First-principles data

rev-vdW-DF2 gives vanadium on Mo's site beside O on Te's site in free-standing monolayer 2H-MoTe2 (remark: not checked against measurements) a formation energy when neutral (from bcc V, O2 gas, bcc Mo and solid Te) of -2.06 eV. DFT-r2SCAN gives C bound to the Ta vacancy in hexagonal TaN (space group P-62m) (the lowest of the inequivalent Ta sites, C next to 1 N, host N displaced off the lattice sites, including the vacancy's formation, C taken from diamond, removed Ta referred to the pure element) (remark: not checked against measurements; a site further from the vacancy may bind it more) a heat of solution without zero-point correction of 5.91 eV. DFT-PBEsol predicts that the band of the Si-O stretch of O bonded to Ga and Si (one mode per cell) at the reacting site before the step O-H* + O-SiH2(NEt2)* → (O)2SiH2* + HNEt2 (earlier: SiH2(NEt2)2 binds at O-H and loses NEt2 as HNEt2) on amorphous InGaZnO4 surface with 6.9 OH groups per nm² (1.2 nm² per periodic cell) (remark: not checked against measurements; one small patch, and a learned potential made the glass; rough, from few k-points) has an I_IR per cell (in-plane, x + y) of 490 km/mol. ωB97M-V//ωB97X-D3(BJ) predicts that the gas-phase dissociation Hf(NHMe)(NMe2)3⁺ → Hf(NHMe)(NMe2)2 + NMe2⁺ (rearranged) (remark: not checked against measurements) has an E_diss at 0 K of 2.91 eV. transition-state theory with Eckart tunneling on ωB97M-V//ωB97X-D3(BJ) predicts that the gas-phase abstraction Ti(CH3)Cl3 + SiCl3 → Ti(CH3)Cl2 + SiCl4 (remark: not checked against measurements) has a log10 of the bimolecular rate constant in cm³/(molecule·s) at 100 °C (high-pressure limit) of -16.5, a log10 of the bimolecular rate constant in cm³/(molecule·s) at 200 °C (high-pressure limit) of -16.3, a log10 of the bimolecular rate constant in cm³/(molecule·s) at 300 °C (high-pressure limit) of -16.2 and a log10 of the bimolecular rate constant in cm³/(molecule·s) at 400 °C (high-pressure limit) of -16.1. DFT-r2SCAN gives polar orthorhombic (Pca21) ZrO2 with Y on 6.25% of the cation sites and H on 3.12% of the anion sites (stress-free, one quasi-random Zr30Y2O62H2 cell, single domain, axis 1 the long one and 3 along the polarization as counted from fluorite) (remark: not checked against measurements) a stiffness tensor element c44 of 83 GPa, a stiffness tensor element c55 of 77 GPa and a stiffness tensor element c66 of 112 GPa. ωB97X-D3(BJ) predicts that Ir(acac)(CO) + PH3 → IrH(acac)(PH2)(CO) (gas-phase oxidative addition) (acac: acetylacetonate) has a r_P–H (broken bond, product geometry) of 2.22 Å, a BO_Mayer(P–H) of the broken bond in the product of 0.15, a r_Ir–P (new bond, product geometry) of 2.31 Å, a Mayer bond order of the product's new iridium–phosphorus bond of 1.05, a r_Ir–H (new bond, product geometry) of 1.55 Å and a Mayer bond order of the product's new iridium–hydrogen bond of 0.84. LAK on r2SCAN geometries predicts that a Zn atom (bonded to 4 O and 1 H; to 5 O without the defect; 1.77 Å from the defect) at interstitial H (charge -1; as H on metal; nearest metals Zn at 1.8 Å, Zn at 1.8 Å, Zn at 2.5 Å, Zn at 2.7 Å and In at 3.0 Å) in In-Ga-Zn oxide (amorphous, 1:1:2 metal atomic ratio) (remark: such values missed their lab check; a learned potential made the glass; usually not the lowest form at this charge) has a ⁶⁷Zn quadrupole coupling C_Q (eQV_zz/h) of 18.3 MHz.